The reaction P-O + HCl → P-Cl + H-O of one molecule with one P-O bond in borophosphosilicate glass (Si28B6P4O75, B:P:Si = 3:2:14) (for one 1.56 Å P–O bond chosen for a low-energy transition state, attacked P bonded to 4 O, leaving O bonded to 1 P and 1 Si with a bond angle of 134°) was studied in r2SCAN on r2SCAN+rVV10 geometries (remark: not checked against measurements; the glass is a bond-switching model), where its energy of the pre-reaction complex relative to the gas-phase molecule and the bare glass equals 0.40 eV. The reaction B-O + H2 → B-H + H-O of one molecule with one B-O bond in borosilicate glass with an atomic ratio B:Si = 4:15 (modeled as Si30B8O72) (for one 1.37 Å B–O bond chosen for a low-energy transition state, attacked B bonded to 3 O, leaving O bonded to 1 B and 1 Si with a bond angle of 124°) was studied in r2SCAN+rVV10 (remark: not checked against measurements; the glass is a bond-switching model), where its energy of the pre-reaction complex relative to the gas-phase molecule and the bare glass equals -0.07 eV. The reaction Si-N + H2 → Si-H + H-N of one molecule with one Si-N bond in amorphous Hf2Si2O5N2 (at one 1.68 Å bond picked for a low transition state, with the attacked Si bonded to 2 O and 2 N, and the leaving N to 2 Si and 1 Hf at angles of 121° and 128° to the bond) was studied in r2SCAN+rVV10 (remark: not checked against measurements; a learned potential made the glass; the search is unsure in glasses with a metal), where its energy of the pre-reaction complex relative to the gas-phase molecule and the bare glass equals 0.24 eV. The reaction Hf-O + CH3OH → Hf-OCH3 + H-O of one molecule with one Hf-O bond in non-crystalline HfSiO4 (r(Hf–O) = 2 Å, θ(Hf–O–Si) = 164°, one bond selected for low E_TS, attacked Hf CN = 6 (O), leaving O CN = 1 (Si) + 1 (Hf)) was studied in r2SCAN on r2SCAN+rVV10 geometries (remark: not checked against measurements; a learned potential made the glass; other bonds change too; the search is unsure in glasses with a metal), where its energy of the pre-reaction complex relative to the gas-phase molecule and the bare glass equals -0.58 eV. The reaction Ta-O + H2S → Ta-SH + H-O of one molecule with one Ta-O bond in non-crystalline Ta2O5 (for one 2.01 Å Ta–O bond chosen for its low-energy transition state, attacked Ta coordinated by 5 O, leaving O by 3 Ta, Ta–O–Ta angles 100° and 141° to that bond) was studied in r2SCAN+rVV10 (remark: not checked against measurements; a learned potential made the glass; the search is unsure in glasses with a metal), where its energy of the pre-reaction complex relative to the gas-phase molecule and the bare glass equals -0.07 eV. Within r2SCAN on r2SCAN+rVV10 geometries, the reaction La-O + H2S → La-SH + H-O of one molecule with one La-O bond in non-crystalline La2Si2O7 (at one 2.41 Å bond chosen for a low-lying TS, where the attacked La has 7 O neighbors and the leaving O has 1 Si and 2 La, at 97° and 121° to the bond) (remark: not checked against measurements; a learned potential made the glass; other bonds change too; the search is unsure in glasses with a metal) is found to have an energy of the pre-reaction complex relative to the gas-phase molecule and the bare glass of -0.16 eV. The reaction Si-O + NH3 → Si-NH2 + H-O of one molecule with one Si-O bond in amorphous CaMgSi2O6 (at one 1.68 Å bond picked as typical, with the attacked Si bonded to 4 O, and the leaving O to 2 Si and 1 Mg at angles of 96° and 126° to the bond) was studied in rev-vdW-DF2 on r2SCAN+rVV10 geometries (remark: not checked against measurements; a learned potential made the glass; other bonds change too; the search is unsure in glasses with a metal; includes a lasting rearrangement of the glass), where its energy of the pre-reaction complex relative to the gas-phase molecule and the bare glass equals 1.24 eV. Within rev-vdW-DF2 on r2SCAN+rVV10 geometries, the reaction Ge-Ge + HF → Ge-F + H-Ge of one molecule with one Ge-Ge bond in amorphous GeSe (at one 2.53 Å bond picked as typical, with the attacked Ge bonded to 2 Se and 2 Ge, and the leaving Ge to 2 Se and 2 Ge at angles of 95°, 108° and 139° to the bond) (remark: not checked against measurements; a learned potential made the glass) is found to have an energy of the pre-reaction complex relative to the gas-phase molecule and the bare glass of -0.20 eV. Within r2SCAN on r2SCAN+rVV10 geometries, the reaction Al-N + NH3 → Al-NH2 + H-N of one molecule with one Al-N bond in non-crystalline Al3O3N (Al–N 1.92 Å, one bond taken as typical, target Al linked to 2 O and 2 N, outgoing N linked to 4 Al at 100°/101°/113° to the bond) (remark: not checked against measurements; a learned potential made the glass; other bonds change too; the search is unsure in glasses with a metal; includes a lasting rearrangement of the glass) is found to have an energy of the pre-reaction complex relative to the gas-phase molecule and the bare glass of 1.77 eV. Within PBE0-D3(BJ) on r2SCAN+rVV10 geometries, the reaction Si-CH3 + H2S → Si-SH + CH4 of one molecule with one Si-CH3 bond in OSG network (SiCOH) of composition Si30C10O55H30 with a third as many CH3 groups as silicon atoms (single typical site: bond length 1.84 Å, Si under attack with 3 O and 1 C neighbors, departing C with 3 H and 1 Si neighbors and angles to the bond of 110°, 111° and 111°) (remark: not checked against measurements; the glass is a bond-switching model) is found to have an energy of the pre-reaction complex relative to the gas-phase molecule and the bare glass of -0.38 eV. Within rev-vdW-DF2 on r2SCAN+rVV10 geometries, the reaction Si-O + NH3 → Si-NH2 + H-O of one molecule with one Si-O bond in SiOₓ (amorphous, x = 1.5, cell formula Si44O66) (one representative site, d(Si–O) = 1.61 Å, ∠Si–O–Si = 165°, attacked Si bound to 4 O, leaving O to 2 Si) (remark: not checked against measurements; the glass is a bond-switching model; other bonds change too) is found to have an energy of the pre-reaction complex relative to the gas-phase molecule and the bare glass of -0.58 eV. The reaction In-O + H2S → In-SH + H-O of one molecule with one In-O bond in non-crystalline InGaZnO4 (one typical site: 2.19 Å bond, attacked In with 6 O neighbors, leaving O with 4 In neighbors, angles to the bond 108°, 112° and 139°) was studied in r2SCAN on r2SCAN+rVV10 geometries (remark: not checked against measurements; a learned potential made the glass; other bonds change too; the search is unsure in glasses with a metal), where its energy of the pre-reaction complex relative to the gas-phase molecule and the bare glass equals 2.77 eV. Within r2SCAN on r2SCAN+rVV10 geometries, the reaction Si-C + HCl → Si-Cl + H-C of one molecule with one Si-C bond in hydrogenated a-SiC containing 42 atom % H (Si40C44H60 supercell) (site picked for a low product: 1.89 Å bond, attacked Si coordinated by 4 C, leaving C coordinated by 1 H and 3 Si at 84°, 113°, 116° to the bond) (remark: not checked against measurements; the glass is a bond-switching model) is found to have an energy of the pre-reaction complex relative to the gas-phase molecule and the bare glass of 0.34 eV. Within r2SCAN on r2SCAN+rVV10 geometries, the reaction Hf-O + H2 → Hf-H + H-O of one molecule with one Hf-O bond in non-crystalline La2Hf2O7 (for one 1.98 Å Hf–O bond chosen for a low-energy transition state, attacked Hf bonded to 6 O, leaving O bonded to 1 Hf and 2 La at 106° and 128° to that bond) (remark: not checked against measurements; a learned potential made the glass; the search is unsure in glasses with a metal; the energy may include a settling of the glass) is found to have an energy of the pre-reaction complex relative to the gas-phase molecule and the bare glass of 0.34 eV.